Task: estimate the r2SCAN meta-GGA result for Mg on Ga's site next to interstitial Ga in beta-Ga2O3 (space group C2/m) (in its lowest form at each charge) (remark: not checked against measurements).
Answer: lowest eigenvalue of the elastic dipole tensor in charge state 0 (positive for lattice expansion) 13.8 eV, second-largest principal component of the elastic dipole tensor for charge state 0 (positive if the defect expands the lattice) 25.2 eV and highest principal component of the elastic dipole tensor, P_max (charge state 0, positive for expansion of the host) 42.5 eV

Q: What does HSE06 hybrid DFT give for an In–H defect pair (In_Hf–Hᵢ) in m-HfO₂ (lowest-energy configuration for each charge state) (remark: the supercell may bias an open shell's anisotropy; not checked against measurements)?
A: The minimum principal component of the elastic dipole tensor, charge state +1, Fermi level at the valence band maximum (positive for expansion) is 2.9 eV, the middle of the three eigenvalues of the elastic dipole P, charge state q = +1, Fermi level pinned at the VBM, P > 0 for expansion is 8.9 eV and the largest elastic dipole eigenvalue at charge +1, Fermi energy at the valence-band maximum (positive if the lattice expands) is 9.5 eV.

Task: estimate the HSE06 hybrid DFT result for a Ga–O defect pair (Ga_In–Oᵢ) in bixbyite In₂O₃ (lowest-energy configuration for each charge state) (remark: not checked against measurements).
Answer: lowest eigenvalue of the elastic dipole tensor in charge state 0 (positive for lattice expansion) -3.3 eV, second-largest principal component of the elastic dipole tensor for charge state 0 (positive if the defect expands the lattice) -0.4 eV and highest principal component of the elastic dipole tensor, P_max (charge state 0, positive for expansion of the host) 2.9 eV

Task: estimate the DFT (PBEsol) result for a Cd–vacancy defect pair (Cd_Zn–v_Zn) in B4 ZnO (in the energetically most favorable arrangement on its migration route) (remark: a rival form or path lies close; not checked against measurements).
Answer: minimum principal component of the elastic dipole tensor, charge state -2, Fermi level at the valence band maximum (positive for expansion) 4.0 eV, middle of the three eigenvalues of the elastic dipole P, charge state q = -2, Fermi level pinned at the VBM, P > 0 for expansion 6.0 eV and largest elastic dipole eigenvalue at charge -2, Fermi energy at the valence-band maximum (positive if the lattice expands) 7.0 eV

Task: estimate the DD-r2SCAN result for Mg on Al's site next to Zn on Al's site in α-Al2O3 (space group R-3c) (in its lowest form at each charge) (remark: the supercell may bias an open shell's anisotropy; not checked against measurements).
Answer: minimum principal component of the elastic dipole tensor, charge state -1, Fermi level at the valence band maximum (positive for expansion) 8.4 eV, middle of the three eigenvalues of the elastic dipole P, charge state q = -1, Fermi level pinned at the VBM, P > 0 for expansion 20.4 eV and largest elastic dipole eigenvalue at charge -1, Fermi energy at the valence-band maximum (positive if the lattice expands) 22.1 eV

Q: What does DFT (PBEsol) give for Mn in an interstitial position in hafnon (HfSiO₄) (in the energetically most favorable arrangement on its migration route) (remark: the supercell may bias an open shell's anisotropy; not checked against measurements)?
A: The minimum principal component of the elastic dipole tensor, charge state +3, Fermi level at the valence band maximum (positive for expansion) is 11.1 eV, the middle of the three eigenvalues of the elastic dipole P, charge state q = +3, Fermi level pinned at the VBM, P > 0 for expansion is 13.9 eV and the largest elastic dipole eigenvalue at charge +3, Fermi energy at the valence-band maximum (positive if the lattice expands) is 20.3 eV.

Q: What does HSE06 hybrid DFT give for a S–S defect pair (S_O–S_O) in α-quartz SiO₂ (space group P3₂21) (lowest-energy configuration for each charge state) (remark: the supercell may bias an open shell's anisotropy; not checked against measurements)?
A: The minimum principal component of the elastic dipole tensor, charge state +1, Fermi level at the valence band maximum (positive for expansion) is -1.3 eV, the middle of the three eigenvalues of the elastic dipole P, charge state q = +1, Fermi level pinned at the VBM, P > 0 for expansion is 2.7 eV and the largest elastic dipole eigenvalue at charge +1, Fermi energy at the valence-band maximum (positive if the lattice expands) is 14.3 eV.

Task: estimate the HSE06 hybrid DFT result for a F–Sn defect pair (F_N–Sn_Ga) in wurtzite GaN (lowest-energy configuration for each charge state) (remark: not checked against measurements).
Answer: minimum principal component of the elastic dipole tensor, charge state +1, Fermi level at the valence band maximum (positive for expansion) 11.5 eV, middle of the three eigenvalues of the elastic dipole P, charge state q = +1, Fermi level pinned at the VBM, P > 0 for expansion 13.4 eV and largest elastic dipole eigenvalue at charge +1, Fermi energy at the valence-band maximum (positive if the lattice expands) 16.7 eV

Task: estimate the r2SCAN meta-GGA result for O on C's site next to a vacancy of Si in 3C-SiC (space group F-43m) (in its lowest form at each charge) (remark: not checked against measurements).
Answer: minimum principal component of the elastic dipole tensor, charge state +1, Fermi level at the valence band maximum (positive for expansion) -4.6 eV, middle of the three eigenvalues of the elastic dipole P, charge state q = +1, Fermi level pinned at the VBM, P > 0 for expansion -1.9 eV and largest elastic dipole eigenvalue at charge +1, Fermi energy at the valence-band maximum (positive if the lattice expands) 7.1 eV